Calculated properties

- Li₃Sc₂HfS₆ (C2/m): r2SCAN meta-GGA spectral extent of optical hyperbolicity 0.33 eV, absorptive part ε2 of the interband dielectric function averaged from 800 to 2500 nm 0.09
- Ni8Al2Si (C2/m): r2SCAN meta-GGA spectral extent of optical hyperbolicity 0.00 eV, absorptive part ε2 of the interband dielectric function averaged from 800 to 2500 nm 42
- SrZn₅Ga₇ (Imm2): r2SCAN meta-GGA spectral extent of optical hyperbolicity 0.00 eV, absorptive part ε2 of the interband dielectric function averaged from 800 to 2500 nm 102
- Sc6Ir5In (Immm): r2SCAN meta-GGA spectral extent of optical hyperbolicity 0.00 eV, absorptive part ε2 of the interband dielectric function averaged from 800 to 2500 nm 75
- Ca₈Mg₂Zn (C2/m): r2SCAN meta-GGA spectral extent of optical hyperbolicity 0.00 eV, absorptive part ε2 of the interband dielectric function averaged from 800 to 2500 nm 28
- Nb₂Pd₉Cu (P4/mmm): r2SCAN meta-GGA spectral extent of optical hyperbolicity 0.00 eV, absorptive part ε2 of the interband dielectric function averaged from 800 to 2500 nm 39
- V12Rh3Si (Pmmm): r2SCAN meta-GGA spectral extent of optical hyperbolicity 0.00 eV, absorptive part ε2 of the interband dielectric function averaged from 800 to 2500 nm 74
- Ag₂Zn₂Ga (P4/mbm): r2SCAN meta-GGA spectral extent of optical hyperbolicity 0.00 eV, absorptive part ε2 of the interband dielectric function averaged from 800 to 2500 nm 71